Computed values

With r2SCAN+rVV10, we obtain for tetragonal KGe₂I₅ (space group No. 140) a total magnetic moment per atom of 0.0 Bohr magnetons per atom.
Calculations on orthorhombic HfTiH₃ (space group No. 67) with DFT-PBEsol yield a total magnetic moment per atom of 0.0 Bohr magnetons per atom.
Calculations on cubic AlIrS (space group No. 198) with DFT-r2SCAN yield a total magnetic moment per atom of 0.0 Bohr magnetons per atom.
With DFT-PBEsol, we obtain for monoclinic Li₂CaSiO₄ (lithium calcium silicate) (space group No. 7) a total magnetic moment per atom of 0.0 Bohr magnetons per atom.
With r2SCAN+rVV10, we obtain for monoclinic Rb₂Cr₂O₇ (rubidium dichromate) (space group No. 15) a total magnetic moment per atom of 0.0 Bohr magnetons per atom.
Calculations on monoclinic NaCa₃SbTe₅ (space group No. 8) with DFT-r2SCAN yield a total magnetic moment per atom of 0.0 Bohr magnetons per atom.
With DFT-r2SCAN, we obtain for tetragonal CsAgF₃ (space group No. 140) a total magnetic moment per atom of 0.0 Bohr magnetons per atom.
Calculations on tetragonal AcRu₂Ge₂ (space group No. 139) with DFT-r2SCAN yield a total magnetic moment per atom of 0.0 Bohr magnetons per atom.
Calculations on rock salt lutetium bismuthide (space group No. 225) with DFT-r2SCAN yield a total magnetic moment per atom of 0.0 Bohr magnetons per atom.
Calculations on BaSbSe2I (space group Pnma) with r2SCAN+rVV10 yield a total magnetic moment per atom of 0.0 Bohr magnetons per atom.
Calculations on orthorhombic Cs₂W₂O₇ (cesium ditungstate) (space group No. 64) with DFT-r2SCAN yield a total magnetic moment per atom of 0.0 Bohr magnetons per atom.
With DFT-r2SCAN, we obtain for orthorhombic NaBaBN₂ (space group No. 39) a total magnetic moment per atom of 0.0 Bohr magnetons per atom.